Simulation summary

- Nb<sub>3</sub>W in Pm-3n: vdW-DF3-opt2 average volume per atom 17.5 Å^3/atom
- LaPt<sub>4</sub>Zn<sub>2</sub> in I4/mmm: HSE12+SOC density of states within about 0.2 eV of the Fermi energy 0.361 states/eV per atom
- Ti<sub>5</sub>Cu in Cmmm: HSE06 hybrid DFT calculated band gap E<sub>g</sub> 0.00 eV
- N<sub>4</sub>I<sub>3</sub>BrCl<sub>4</sub> in P-1: PET-OMat-S+D3(BJ) (machine-learned potential) bulk modulus B 5 GPa
- MgRh<sub>2</sub> in Fd-3m: r2SCAN meta-GGA formation energy per atom -0.25 eV atom⁻¹
- Y<sub>3</sub>Ru<sub>2</sub>Au in P4/mmm: DFT-LDA (remark: doubtful: it includes the strain energy of another functional's geometry) formation energy per atom -0.49 eV atom⁻¹
- Au<sub>2</sub>In<sub>2</sub>PbSb in R3m: r2SCAN meta-GGA (remark: without LO-TO splitting) highest optical phonon frequency at Γ 125 1/cm
- ScPtPdIn in F-43m: optB88-vdW density of states within about 0.2 eV of the Fermi energy 0.492 states/eV per atom, average band velocity magnitude at E<sub>F</sub> 6.565 10⁵ m/s
- Hf<sub>2</sub>GeN in P6<sub>3</sub>/mmc, +2.4% biaxial strain in (0001), no Poisson relaxation: r2SCAN-L density of states within about 0.2 eV of the Fermi energy 0.399 states/eV per atom, E<sub>strained</sub> − E<sub>unstrained</sub> 18.39 meV per atom, half-trace of the in-plane stress tensor (compression negative) 7.949 GPa
- AgCuCdGeSeS3 in P1: SOGGA average volume per atom 21.3 Å^3/atom
- hexacelsian (barium aluminosilicate) in P-3: MS2 calculated band gap E<sub>g</sub> 5.35 eV
- Ga<sub>2</sub>AlP<sub>2</sub>As in I-4m2: GFN1-xTB (tight binding) (remark: without LO-TO splitting) highest optical phonon frequency at Γ 370 1/cm
- CdZn<sub>4</sub>S<sub>2</sub>Te<sub>3</sub> in R3m: HSE06 hybrid DFT formation energy per atom -0.69 eV atom⁻¹
- Tl<sub>2</sub>MoCl<sub>6</sub> in Fm-3m: DFT (PBEsol) magnetic moment 0.22 Bohr magnetons per atom
- RbLiCdTe2 in I-4m2: DFT (PBEsol) polarization-averaged long-wavelength refractive index 2.486
- SiSTe in R-3m: HSE06+D3(BJ) density of states within about 0.2 eV of the Fermi energy 0.253 states/eV per atom
- W<sub>2</sub>TaSi<sub>2</sub>C<sub>5</sub> in P3m1: SevenNet-l3i5 (machine-learned potential) G<sub>H</sub> 55.62 GPa, Hill-averaged Young's modulus 155.4 GPa, elastic constant C<sub>11</sub> 327.0 GPa, elastic constant C<sub>12</sub> 185.7 GPa, elastic constant C<sub>13</sub> 199.1 GPa, elastic constant C<sub>33</sub> 476.8 GPa
- Ta<sub>4</sub>GeC<sub>2</sub>P in P-6m2: PET-OMAD-S (machine-learned potential) minimum optical phonon frequency ω<sub>min</sub> at the Γ point (imaginary modes negative) 82.79 1/cm
- K3Ta2NbO9 in P-3m1: evGW0@PBEsol calculated band gap E<sub>g</sub> 3.45 eV
- ScAlTa<sub>2</sub>O<sub>8</sub> in Cmmm: r2SCAN+rVV10 directionally averaged hole effective mass (harmonic mean) 1.923 m_e
- CdTiWO<sub>6</sub> in P312: GW (G0W0@r2SCAN) calculated minimum direct band gap 4.348 eV
- ZrVAs<sub>2</sub> in P6<sub>3</sub>mc: DFT (PBEsol) (remark: not the ground state) bulk modulus B 124 GPa
- CaOsPtSi2 in I-4m2: HSE06 hybrid DFT formation energy per atom -0.85 eV atom⁻¹
- NbIrAgAl in F-43m: PET-OMat-S (machine-learned potential) average volume per atom 16.2 Å^3/atom